hybrid DFT (HSE06) predicts that O vacancy with added F near the amorphous ZrO2/amorphous SiO2 interface (0.3 Å into the a-ZrO2 from interface 1) (remark: one site in one model; a lower structure may be missing; not checked against measurements) has an energy to release F to an interstitial site 4.9 Å into amorphous SiO2, Fermi level at the VBM of amorphous ZrO2 of 3.42 eV and a fluorine binding energy with respect to interstitial F 4.9 Å into amorphous SiO2 (positive = bound), Fermi level in the middle of the amorphous ZrO2 band gap of 3.42 eV.